formula & space group & functional & result \\
\hline
Hf6AuSb2 & P-62m, #189 & DFT-r2SCAN & mean Bader basin volume (Hf) 17.7 Å³; mean Bader basin volume (Au) 26.8 Å³; mean Bader basin volume (Sb) 29.8 Å³ \\
CaSnO3 & P21/c & DFT-r2SCAN & mean Bader basin volume (Ca) 12.3 Å³; mean Bader basin volume (Sn) 10.1 Å³; mean Bader basin volume (O) 14.0 Å³ \\
ThWB4 & Cmmm, #65 & DFT-r2SCAN & mean Bader basin volume (Th) 18.3 Å³; mean Bader basin volume (W) 14.0 Å³; mean Bader basin volume (B) 9.0 Å³ \\
ScMgZnSn & Pmmm, #47 & DFT-r2SCAN & mean Bader basin volume (Sc) 12.8 Å³; mean Bader basin volume (Mg) 7.1 Å³; mean Bader basin volume (Zn) 25.1 Å³; mean Bader basin volume (Sn) 34.3 Å³ \\
FeZrF6 & Immm & r2SCAN+U & mean Bader basin volume (Fe) 9.6 Å³; mean Bader basin volume (Zr) 9.9 Å³; mean Bader basin volume (F) 16.6 Å³ \\
Ca2TaMoO6 & P21/c & r2SCAN+U & mean Bader basin volume (Ca) 11.5 Å³; mean Bader basin volume (Mo) 12.2 Å³; mean Bader basin volume (Ta) 8.9 Å³; mean Bader basin volume (O) 13.1 Å³ \\
YbPdIn4 & Cmcm, #63 & DFT-r2SCAN & mean Bader basin volume (Yb) 18.6 Å³; mean Bader basin volume (Pd) 22.0 Å³; mean Bader basin volume (In) 24.6 Å³ \\
Y2AgGa2 & C2/m & DFT-r2SCAN & mean Bader basin volume (Y) 17.3 Å³; mean Bader basin volume (Ag) 24.6 Å³; mean Bader basin volume (Ga) 25.8 Å³ \\
C10H10N2O2 & P2_1/c, #14 & r2SCAN+rVV10 & mean Bader basin volume (C) 10.5 Å³; mean Bader basin volume (H) 5.5 Å³; mean Bader basin volume (O) 16.4 Å³; mean Bader basin volume (N) 14.2 Å³ \\
Y6Ni2Pt & Immm, #71 & DFT-r2SCAN & mean Bader basin volume (Y) 20.6 Å³; mean Bader basin volume (Ni) 25.8 Å³; mean Bader basin volume (Pt) 40.6 Å³ \\
Ge4Te9 & Pca2_1, #29 & r2SCAN+rVV10 & mean Bader basin volume (Ge) 19.7 Å³; mean Bader basin volume (Te) 43.0 Å³ \\
3R-AgNiO2 & R-3m & r2SCAN+U & mean Bader basin volume (Ag) 17.1 Å³; mean Bader basin volume (Ni) 7.7 Å³; mean Bader basin volume (O) 10.6 Å³ \\
Li4SrN2 & I41/amd & DFT-r2SCAN & mean Bader basin volume (Li) 3.7 Å³; mean Bader basin volume (Sr) 20.9 Å³; mean Bader basin volume (N) 30.6 Å³ \\
La2Mg16Ru & R3m & DFT-r2SCAN & mean Bader basin volume (La) 30.0 Å³; mean Bader basin volume (Mg) 14.6 Å³; mean Bader basin volume (Ru) 46.7 Å³ \\
KNpSnBr6 & P-31c, #163 & r2SCAN+U & mean Bader basin volume (K) 23.5 Å³; mean Bader basin volume (Np) 22.3 Å³; mean Bader basin volume (Sn) 23.8 Å³; mean Bader basin volume (Br) 44.5 Å³ \\
InZrS2 & R3m & DFT-r2SCAN & mean Bader basin volume (In) 29.4 Å³; mean Bader basin volume (Zr) 12.6 Å³; mean Bader basin volume (S) 26.0 Å³ \\